{"formula": "surface reaction Ru(acac)2(ads) + H(ads) → Ru(acac)(ads) + Hacac(ads) on Ru(0001)", "case": "Hacac: acetylacetone (enol), acac: acetylacetonate", "xc": "RPBE//rev-vdW-DF2", "remark": "the saddle is only one stage's, and another may be higher; DFT didn't follow the whole path", "Ea relative to separately adsorbed reactants [eV]": 1.21}
{"formula": "the reaction Mo(CH2CHCH2)Cp(CO)2* + H* → Mo(CH2CHCH2)(CO)2* + CpH* on Mo(110) precovered with 4.6 H per nm²", "case": "1.75 nm² cell", "xc": "RPBE//rev-vdW-DF2", "remark": "a bond is so stretched that an adsorbate may be little more than its pieces; an adsorbed state may be short-lived; the barrier may be far too high, as the path may not begin at the reactant's lowest pose; the barrier may be too low, as DFT didn't follow the whole path; DFT didn't follow the whole path", "Ea relative to separately adsorbed reactants [eV]": 3.05}